According to MACE-MPA-0 (machine-learned potential), tetragonal TiAlCu2 (No. 129) has a bulk modulus B of 132 GPa.